First-principles data

Task: estimate the HSE06-D3(BJ)//r2SCAN+rVV10 result for a neutral P atom on As's site in InAs(001)-β2(2×4), clean (in-plane supercell area 2.96 nm²) (remark: r2SCAN+rVV10 missed its lab check).
Answer: segregation energy from the seventh atomic layer to the top atomic layer (negative if favourable) 0.18 eV, segregation energy from the seventh atomic layer to the third atomic layer (a fourfold site) (negative if favourable) -0.08 eV, segregation energy from the seventh atomic layer to the third atomic layer (a threefold site next to one anion) (negative if favourable) 0.20 eV and segregation energy from the seventh atomic layer to the fifth atomic layer (negative if favourable) -0.04 eV